Computed values

Y₂GaAl₃N₆ (Cm) by MACE-MPA-0+D3(BJ) (machine-learned potential) → ΔEf -1.3 eV per atom